{"formula": "monoclinic Ge3Rh4Sn", "sg": "Pm, no. 6", "xc": "r²SCAN", "mean Bader basin volume (Rh) [Å³]": 17.2, "mean Bader basin volume (Sn) [Å³]": 16.8, "mean Bader basin volume (Ge) [Å³]": 14.3}
{"formula": "monoclinic HRbSi", "sg": "P2_1/m, no. 11", "xc": "r²SCAN+rVV10 shifted to the HSE06 gap", "refractive index at 589 nm (at 4° from a)": 2.30, "refractive index at 589 nm (nearly perpendicular to the ab plane)": 2.89, "refractive index at 589 nm (along b)": 4.23}
{"formula": "triclinic Cu5GePt4", "sg": "P-1, no. 2", "xc": "r²SCAN", "plasma frequency [eV]": 5.30, "rms Fermi velocity [×10⁵ m/s]": 7.15, "resistivity times mean free path [×10⁻¹⁶ Ω m²]": 13.2, "lowest plasma frequency [eV]": 4.40, "highest plasma frequency [eV]": 6.45, "resistivity times mean free path along best axis [×10⁻¹⁶ Ω m²]": 9.16}
{"formula": "tetragonal Bi2OS2", "sg": "P4/nmm, no. 129", "xc": "r²SCAN+rVV10", "electrons per atom (filled shells, S 3p)": 4.7, "band centre from the valence band top (filled shells, S 3p) [eV]": -2.23}
{"formula": "cubic NSnY3", "sg": "Pm-3m, no. 221", "xc": "r²SCAN", "formation energy [eV/atom]": -1.2}
{"formula": "SrMgGa2Si", "sg": "Imm2", "xc": "r²SCAN", "nearest neighbours (Ga–Si) [Å]": 2.46, "nearest neighbours (Ga–Ga) [Å]": 2.66, "nearest neighbours (Mg–Si) [Å]": 2.68, "nearest neighbours (Sr–Si) [Å]": 3.35}
{"formula": "AgCrF6", "sg": "P-1", "xc": "r²SCAN+U+rVV10", "hole mass (at 17° from the normal to the ac plane) [m_e]": 4.1, "hole mass (at 21° from [1−1−1]) [m_e]": 5.2, "hole mass (at 11° from [01−1]) [m_e]": 7.5}
{"formula": "monoclinic AgF6Ni", "sg": "P2_1/c, no. 14", "xc": "r²SCAN+U", "net magnetic moment [μB/atom]": 0.0}
{"formula": "orthorhombic Fe2IrNi5", "sg": "Pbam, no. 55", "xc": "r²SCAN", "net magnetic moment [μB/atom]": 1.3}
{"formula": "monoclinic CaCl5RbSn", "sg": "C2/c, no. 15", "xc": "r²SCAN+rVV10", "calculated band gap [eV]": 3.7}
{"formula": "monoclinic AuCoLa4", "sg": "C2/c, no. 15", "xc": "r²SCAN", "resistivity times mean free path along worst axis [×10⁻¹⁶ Ω m²]": 36.5}
{"formula": "MgZrNiCu", "sg": "F-43m", "xc": "r²SCAN", "unscreened plasma energy of free electrons [eV]": 4.83, "lowest plasmon [eV]": 13.91, "sunlight absorbed by an opaque piece [%]": 42, "daylight through a 10 nm film [%]": 29, "mean interband ε2 from 800 to 2500 nm": 27}